Calculated properties

According to PBE0, LaScO3 (lanthanum scandate) in R3c has a magnetic moment of 0.00 Bohr magnetons per atom.

At the r²SCAN with the gap of HSE06, with independent particles level, Li2Ba4SrGa2P4H2S2 in Pm shows a film extinction coefficient at 248 nm of 1.57 and a real part of the film's complex refractive index at 248 nm of 2.55.

According to hybrid DFT (HSE06), Li5Ag3Ti4O12 in C2/m has an E_form of -2.34 eV atom⁻¹.

At the hybrid DFT (HSE06) level, Cd2OTe in I-42d shows a calculated lowest direct bandgap of 0.62 eV, a density ρ of 6.42 g cm⁻³ and a decomposition energy (negative if stable) of 108 meV per atom.

According to DFT (r2SCAN), Pb2HfTiO6 in R3 has a calculated electronic band gap of 2.97 eV.

According to hybrid DFT (HSE06), chalcopyrite ZnGeAs2 in I-42d (temperature: 300) has a HSE06 κ_ph(300 K) along the crystallographic c axis from the Peierls–Boltzmann equation of 20.06 W/(m·K). Experiment gives ZnGeAs2 (I-42d) a thermal conductivity of 0.11 W/(cm K) (300 K).

At the DFT (r2SCAN) level, a (013)-oriented surface of RuIr2ZnGa2Ge2 in Pnna shows a surface formation energy of 1.51 J/m^2.

At the DFT (r2SCAN) level, B-phase vanadium dioxide shows a magnetisation μ_0M of 0.34 T, an abs((N_↑ − N_↓)/(N_↑ + N_↓)) at E_F of 100 % and a min(E_non-FM) − E_FM of 10 meV per magnetic atom.

At the DFT (PBEsol) level, FeCo2Ni3Pt3 in C2 shows a phonon contribution to the resistivity at T = 300 K along the best-conducting axis of 3.64 μΩ-cm, a mean spin polarization of the phonon-limited electrical conductivity of 93 %, a magnitude of the average transport spin polarization (electron–phonon scattering only) of 93 % and a max. current spin polarization P_max over all directions (e–ph scattering only) of 94 %.

According to DFT (r2SCAN), La3Cu3BiSb3 in C2 has a density ρ of 8.00 g cm⁻³, a decomposition energy (negative if stable) of 16 meV per atom and an atomization energy per atom of 4.24 eV atom⁻¹.

At the hybrid DFT (HSE06) level, Ba2Te7O16 in P2 shows an E_form of -1.22 eV atom⁻¹.

At the DFT (r2SCAN) level, a (10-13)-oriented surface of Rh3GaBi2 in P-62m shows a surface formation energy of 0.84 J/m^2.